First-principles data

A neutral Si-on-Ge antisite (site 2 of 5) in Sn2Ge5Si (R3m) (32-atom cell) was studied in DFT (PBE), where its density of states within about 0.4 eV of the Fermi level equals 0.091 states/eV per atom.

NiFe (C2) was studied in optB86b-vdW, where its density of states within about 0.4 eV of the Fermi level equals 1.052 states/eV per atom, its spin polarisation near the Fermi level equals -40.85 % and its largest spin moment on one atom equals 2.542 μB. Experimentally, Fe0.5Ni0.5 (alloy, Fm-3m) has an ordered moment of 2.54 μB (single crystal, for Fe, 300 K, disordered, neutron scattering).

Within DFT-LDA, ReMoS$_{2}$Te$_{2}$ (P3m1, #156) is found to have a density of states within about 0.4 eV of the Fermi level of 0.419 states/eV per atom.

A neutral Sn vacancy in Na2HgSn (F-43m) (32-atom cell) was studied in revPBE+D3(BJ), where its density of states within about 0.4 eV of the Fermi level equals 0.237 states/eV per atom.

NbPt$_{2}$Al$_{3}$ (Pmc2$_{1}$, #26) was studied in DFT (PBE), where its density of states within about 0.4 eV of the Fermi level equals 0.460 states/eV per atom, its shear modulus (Hill average) equals 37.45 GPa, its Young's modulus (Hill average) equals 104.2 GPa, its Poisson's ratio (Hill average) equals 0.391, its longitudinal speed of sound in a polycrystal equals 4.586 km/s and its transverse speed of sound in a polycrystal equals 1.939 km/s.

CaF2-type cobalt disilicide was studied in DFT (PBEsol), where its density of states within about 0.4 eV of the Fermi level equals 0.347 states/eV per atom.

Within DFT (PBE), B2 CoFe (Pm$\bar{3}$m, #221) (remark: doubtful) is found to have a density of states within about 0.4 eV of the Fermi level of 0.693 states/eV per atom and a spin polarisation near the Fermi level of -56.19 %.

Within rev-vdW-DF2, TiMoSe$_{4}$ (P$\bar{6}$m2, #187) is found to have a density of states within about 0.4 eV of the Fermi level of 0.281 states/eV per atom.

Within GFN1-xTB (tight binding), Si$_{5}$Ge$_{2}$C (P$\bar{4}$2m, #111) is found to have a density of states within about 0.4 eV of the Fermi level of 0.174 states/eV per atom.

Co3Ni3Sn4Te3S (Cm) was studied in r2SCAN meta-GGA (remark: doubtful: it relaxed to a cell whose proportions differ from the given one's by over 8%), where its density of states within about 0.4 eV of the Fermi level equals 0.623 states/eV per atom.

A S$_{P}^{×}$ center in Nb$_{4}$C$_{2}$PS (P$\bar{6}$m2, #187) (under +2.4% of biaxial strain in the (0001) plane, 32-atom cell) was studied in DFT-LDA, where its density of states within about 0.4 eV of the Fermi level equals 0.401 states/eV per atom.

Within DFT (PBE), InAg$_{2}$AuO$_{2}$ (P2$_{1}$/m, #11) is found to have a density of states within about 0.4 eV of the Fermi level of 0.144 states/eV per atom.